DFT results

LDA + Kubo-Greenwood on PBEsol geometries gives randomly placed Si vacancies in Pd2Si (P-62m) (3.2 per 100 lattice sites, or 10% of the Si sites, atoms at rest, averaged over directions) (remark: not checked against measurements; part may come from the host's own distortion; many defects may have changed form on relaxing) a residual electrical resistivity of 64.3 μΩ·cm and a residual resistivity per unit defect concentration of 20 μΩ cm per % of sites.

harmonic transition-state theory on RPBE//rev-vdW-DF2 predicts that the splitting of surface-bound C2H4 into 2 surface-bound CH2 fragments on aluminum-terminated RuAl(100) has a lg(k_fwd/s⁻¹) at 200 °C of -9.2, a lg(k_fwd/s⁻¹) at 300 °C of -5.2, a lg(k_fwd/s⁻¹) at 400 °C of -2.4, a lg(k_rev/s⁻¹) at 300 °C, site-normalised, unit coverages of 0.6 and a log10 of the reactive sticking coefficient at 300 °C of -17.6.

HSE06 hybrid DFT gives an O vacancy in the interfacial region of orthorhombic Hf0.5Zr0.5O2(100) on amorphous SiO2 (4.5 Å into the orthorhombic Hf0.5Zr0.5O2 layer from interface 2, coordinated by 1 Hf plus 2 Zr) (remark: one site in one model; shallow levels aren't counted) a favoured charge state with the Fermi level at the valence band edge of orthorhombic Hf0.5Zr0.5O2 of 2 e and a preferred charge state with EF at the bottom of the conduction band of orthorhombic Hf0.5Zr0.5O2 of -2 e.

r2SCAN+rVV10 predicts that hexagonal 4H-LaGaO3 (relaxed to zero stress) (remark: not checked against measurements; the 4H hexagonal cell's phonons weren't tested) has an energy difference ΔE relative to the perovskite structure of 428.5 meV per formula unit.

ωB97M-V//ωB97X-D3(BJ) gives the gas-phase dissociation GaH(AsH3)⁻ → GaH⁻ + AsH3 (remark: not checked against measurements) a dissociation energy D_0 of 0.24 eV.

r2SCAN meta-GGA predicts that Cu (No. 225) (under (110)[001] shear, all other stress components relaxed) (remark: past the first instability in r2SCAN) has an ε⊥ (normal to the slip plane) at shear strain γ = 21% of -1.3 %, an ε⊥ (normal to the slip plane) at shear strain γ = 24.5% of -2.1 %, an ε⊥ (normal to the slip plane) at shear strain γ = 26.4% of -2.8 %, an ε⊥ (normal to the slip plane) at shear strain γ = 28% of -3.5 %, an ε⊥ (normal to the slip plane) at shear strain γ = 29.8% of -4.4 % and an ε⊥ (normal to the slip plane) at shear strain γ = 31.5% of -5.4 %.

ωB97M-V/SMD//B3LYP-D4 gives the first reaction intermediate formed when the HF2⁻ ion cleaves the Hf-O bond of Hf(OH)3-OHf(OH)3 (a model cluster for HfO2) in aqueous solution (2 further explicit waters, etchant at 1 mol/L, a path on which the metal first binds the new group; at this point: with the bond whole and a new group other than water on the metal) a Wiberg bond order (WBO) of the hafnium–oxygen bond to the leaving group of 0.78, an IAO charge on the central Hf atom of 1.72 e, a net atomic charge of the leaving O from IAO population analysis of -0.88 e and a Hf-F WBO (newly formed bond) of 0.58.

rev-vdW-DF2 predicts that C2H5* → C2H4* + H* on Si/Ti-terminated Ti5Si3(0001) (remark: the program warned about an electronic state; the barrier may be too low, as DFT didn't follow the whole path) has a breaking C-H bond distance at the TS of 1.83 Å, a ν‡ (magnitude of the imaginary frequency, fixed slab) of 610 cm-1 and a ZPE correction to the forward barrier of -0.17 eV.

PBE0-D3(BJ)/SMD//B3LYP-D4 predicts that neutral aqueous hydrolysis of GeH3–SiH3 (a cluster mimicking SiGe) at the Ge–Si bond (direct reaction in pure water with 3 more waters included explicitly, no intermediate adduct) (remark: this method missed its lab check; the change with temperature is unreliable; ωB97M-V's barriers for Ge and SiGe are far above those from measured etch rates) has a log10 of the pseudo-first-order Eyring rate constant per bond in s⁻¹ at 80 °C in pure water of -16.9 and a log10 of the pseudo-first-order Eyring rate constant per bond in s⁻¹ at 160 °C in pure water of -12.6.

DD-PBE0 on HSE06 geometries gives the Fe-Zn pair (Fe_i–Zn_Si) in Si (charge 0, spin 2, about Cs symmetry, nucleus: Si with 4 Si at 2.34 to 2.36 Å, 4.81 Å from the atom with the most spin, mean of 2 alike) a Voronoi atomic spin population ρ of 0.039 electrons.

HSE06 hybrid DFT predicts that an interstitial N atom (N_i) in ZnInGaO4 (No. 160) (each chemical potential set to the energy per atom of the pure element) (remark: a lower state may be missing; not checked against measurements) has an energy of defect formation with the Fermi level at the gap centre of 3.85 eV, a most stable charge state with the Fermi level at midgap of 1 e, a defect formation energy ΔHD,q (q = +3, EF = EV) of -0.20 eV, a defect formation energy ΔHD,q (q = +2, EF = EV) of 0.85 eV, a defect formation energy ΔHD,q (q = +1, EF = EV) of 2.33 eV and a defect formation energy ΔHD,q (q = 0, EF = EV) of 4.54 eV.

r2SCAN+rVV10 gives one Bi atom on free-standing monolayer h-BN with a six-atom hole (one ring) whose 6 rim atoms each carry one H (at the transition state for passing through) a distance of the atom from the monolayer mid-plane of 0.48 Å, a Bader charge on the Bi atom of 0.40 e, a Hirshfeld spin population of Bi, N↑ − N↓ of 0.82 μB, a total spin moment of the cell of 1 μB, a shortest bismuth–boron distance of 2.40 Å and a shortest bismuth–nitrogen distance of 2.41 Å.